Computed values

β-Ga2O3, O self-interstitial paired with a F atom occupying an O lattice site by HSE06 (remark: F_O–O_i(0) has rearranged away from the named sites) => binding energy (positive if they attract) (between neutral defects) 1.89 eV
HfSiO4 [I41/amd], P on Si's site by HSE06 => net spin moment (charge +1) 0 μB, net spin moment (charge -1) 0 μB